At the DFT-r2SCAN level, orthorhombic YSc5Ni6 (space group #65) shows a NN Sc–Ni separation of 2.68 Å and a NN Y–Ni separation of 2.82 Å.
According to r2SCAN+rVV10, triclinic Au2SCl2 (space group #2) has a distance to the convex hull of 0.0 meV atom⁻¹, a cohesion energy of 2.97 eV/atom, a density ρ of 7.43 g/cm^3 and an energy of formation including the spin-orbit interaction of -0.300 eV/atom.
At the r2SCAN+U level, monoclinic La2NiGeO6 (space group #14) shows an elastic constant C44 of 79.4 GPa, an elastic constant C55 of 91.3 GPa, an elastic constant C66 of 78.8 GPa, an elastic constant C15 of -1.4 GPa, an elastic constant C25 of 7.1 GPa and an elastic constant C35 of -8.0 GPa.
According to DFT-r2SCAN, rhombohedral Ag2Nb4O11 (space group #161) has a conduction-band effective mass of 2.00 m0.
According to DFT-r2SCAN, tetragonal Ta5As4 (space group #87) has a free-carrier plasma energy without interband screening of 2.65 eV, a minimum unscreened plasma energy over polarizations of 2.25 eV, a lowest bulk plasmon energy of 21.68 eV, a total solar absorptance of an opaque surface of 47 %, a T_vis of a 10 nm film of 26 % and a width of the hyperbolic region of 0.00 eV.
According to r2SCAN+U+rVV10, tetragonal Rb2WI2Br4 (space group #139) has a mean Rb Bader volume of 29.5 Å3, a mean W Bader volume of 15.0 Å3, a mean I Bader volume of 45.9 Å3 and a mean Br Bader volume of 37.5 Å3.
According to DFT-r2SCAN, cubic ZrVRu2 (space group #225) has a NN V–Ru separation of 2.72 Å and a NN Zr–Ru separation of 2.72 Å.
At the DFT-r2SCAN level, tetragonal GdBi2O4F (space group #123) shows a mean Gd Bader volume of 13.7 Å3, a mean Bi Bader volume of 20.5 Å3, a mean O Bader volume of 13.1 Å3 and a mean F Bader volume of 18.5 Å3.
According to r2SCAN+rVV10, orthorhombic Rb2AgVS4 (space group #70) has a main component Vzz of the EFG tensor at Rb of 1.65 ×10²¹ V/m², an EFG asymmetry parameter η at the Rb site of 0.09, a modulus of the rubidium nuclear quadrupole coupling e²Qq/h of 5.32 MHz, a highest Rb NQR frequency of 2.66 MHz, a main component Vzz of the EFG tensor at Ag of -5.58 ×10²¹ V/m² and an EFG asymmetry parameter η at the Ag site of 0.22.
At the r2SCAN+rVV10 level, orthorhombic Ba2ZnSnS5 (space group #36) shows a shear modulus G of 22.8 GPa, an E-modulus of 58.6 GPa, a Poisson's ratio σ of 0.29, a density ρ of 4.53 g/cm^3, a bulk modulus of 45.2 GPa and a universal elastic anisotropy index of 0.85.
At the r2SCAN+rVV10 level, C6H24F2N12O10P2 (space group P1) shows a distance to the convex hull of 30 meV atom⁻¹, a cohesion energy of 4.38 eV/atom and a density ρ of 1.77 g/cm^3.
At the DFT-r2SCAN level, TiNi2Si3 (space group I4/mmm) shows a computed E_gap of 0.00 eV.
According to r2SCAN+rVV10, hexagonal CsMo3Te3 (space group #176) has a K0 of 32 GPa.
According to DFT-r2SCAN, orthorhombic Mg5ZrPd6 (space group #71) has an elastic constant C44 of 57.4 GPa, an elastic constant C55 of 11.7 GPa and an elastic constant C66 of 51.9 GPa.
According to r2SCAN+rVV10, tetragonal K2CaCdSb2 (space group #115) has a mean K Bader volume of 24.8 Å3, a mean Ca Bader volume of 15.3 Å3, a mean Cd Bader volume of 27.6 Å3 and a mean Sb Bader volume of 55.8 Å3.
According to DFT-r2SCAN, YHfZr2P4 (space group P2/m) has a Drude plasma frequency of 5.01 eV, a √⟨v_F²⟩ of 6.82 ×10⁵ m/s, a ρ0λ product of 14.2 ×10⁻¹⁶ Ω m², a lowest plasma frequency ωp of 4.85 eV, a maximum plasma frequency of 5.12 eV and a ρ × λ (best axis) of 13.7 ×10⁻¹⁶ Ω m².
According to DFT-r2SCAN, tetragonal Sc2MgAg (space group #99) has a ΔHf of -0.13 eV/atom.
At the DFT-r2SCAN level, cubic MnCuAuGa (space group #216) shows an interband imaginary permittivity ε″ at 0.5 eV of 37, an interband imaginary permittivity ε″ at 0.75 eV of 17, an interband imaginary permittivity ε″ at 1 eV of 12, an interband imaginary permittivity ε″ at 1.25 eV of 12, an interband imaginary permittivity ε″ at 1.5 eV of 25 and an interband imaginary permittivity ε″ at 2 eV of 9.4.
According to DFT-HSE06, monoclinic MnNbO4 (space group #6) has a maximum magnitude of the atomic-sphere moment μ(Mn) of 3.30 Bohr magnetons.
According to r2SCAN+U, trigonal TlCeCdBr6 (space group #163) has a magnetic moment at the Ce site of 1.01 Bohr magnetons.
At the DFT-r2SCAN level, tetragonal DyTiGe (space group #129) shows a NN Ti–Ge separation of 2.75 Å and a NN Dy–Ge separation of 2.97 Å.
According to r2SCAN+rVV10, monoclinic C10H7Cu3I2N2S (space group #12) has a NN C–H separation of 1.08 Å, a NN C–N separation of 1.34 Å, a smallest carbon–carbon separation d_min of 1.39 Å, a NN C–S separation of 1.73 Å, a NN Cu–N separation of 1.94 Å and a smallest copper–copper separation d_min of 2.56 Å.
According to DFT-r2SCAN, rhombohedral Ba3Mg8Zn (space group #160) has an atomic volume of 31.3 Å3/atom.
At the DFT-r2SCAN level, orthorhombic Y6CoNi (space group #26) shows a ΔHf of -0.12 eV/atom.